Computed values

orthorhombic Hg<sub>6</sub>S<sub>5</sub>Se (space group No. 25) | r²SCAN (remark: without LO-TO splitting) | highest zone-center phonon: 271 cm-1
tetragonal indium gallium aluminum arsenide In<sub>3</sub>GaAl<sub>2</sub>As<sub>6</sub> (space group No. 115) | r²SCAN (remark: without LO-TO splitting) | highest zone-center phonon: 369 cm-1
monoclinic vanadium antimonide VSb<sub>4</sub> (space group No. 15) | r²SCAN (remark: doubtful: it relaxed to a cell whose proportions differ from the given one's by over 8%; without LO-TO splitting) | highest zone-center phonon: 234 cm-1
monoclinic La<sub>6</sub>AsP<sub>3</sub>Se<sub>2</sub> (space group No. 5), (100) biaxial strain, ε = +1.6% | r²SCAN (remark: without LO-TO splitting) | highest zone-center phonon: 253 cm-1
tetragonal AgCuB<sub>2</sub>S<sub>4</sub> (space group No. 82) | PET-OMat-S+D3(BJ) (machine-learned potential) (remark: without LO-TO splitting) | highest zone-center phonon: 662 cm-1
Mg3Sc3Pt2 (space group P-62m) | HSE (remark: without LO-TO splitting) | highest zone-center phonon: 288 cm-1
monoclinic ZrHfGe<sub>2</sub>O<sub>8</sub> (space group No. 8) | r²SCAN (remark: without LO-TO splitting) | highest zone-center phonon: 797 cm-1
LiNbO2 (space group P63/mmc), +3% uniaxial strain along [11-20], other dimensions held | GGA-PBEsol (remark: without LO-TO splitting) | highest zone-center phonon: 684 cm-1
tetragonal intermetallic TaTiZnGa (space group No. 119) | PET-MAD-S 1.6 (machine-learned potential) (remark: without LO-TO splitting) | highest zone-center phonon: 264 cm-1
tetragonal TiSiC<sub>2</sub> (space group No. 115) | GGA-PBEsol (remark: without LO-TO splitting) | highest zone-center phonon: 760 cm-1
A15 vanadium-gallium | HSE (remark: without LO-TO splitting) | highest zone-center phonon: 267 cm-1
orthorhombic intermetallic Nb<sub>5</sub>Cr (space group No. 65), at 5 gigapascals | r²SCAN (remark: without LO-TO splitting) | highest zone-center phonon: 254 cm-1